At the DFT (r2SCAN) level, Pr2Ru3Ge5 in Ibam shows an energy of formation of -0.7 eV/atom.